DFT results

At the r2SCAN level, a fluorine–vacancy defect pair (F_i–V_Ge) in Ge (net spin moment: 1 μB for charge 0, 2 μB for charge -1) (remark: the spin is unsure; depends on the cell's size; such values missed their lab check) shows a ΔE_rel at q = 0, initial geometry q = -1 of 0.04 eV, a Huang–Rhys factor for lattice relaxation after the charge-state change -1 → 0, evaluated in charge state 0 of 4.3, an accepting-mode phonon energy ħΩ for charge state 0, along the 0/-1 configuration coordinate of 9 meV, a ΔE_rel at q = -1, initial geometry q = 0 of 0.05 eV, a Huang–Rhys factor for lattice relaxation after the charge-state change 0 → -1, evaluated in charge state -1 of 5.3 and an accepting-mode phonon energy ħΩ for charge state -1, along the 0/-1 configuration coordinate of 10 meV.